First-principles data

Ti substituting for Si at the (011) twin boundary in C54 TiSi2, 0.88 solute atoms per nm², with a the shortest axis and c the longest
functional: RPBE
remark: not checked against measurements
E_seg at the most stable site vs. the same site type in bulk TiSi2 (negative if bound): -0.12 eV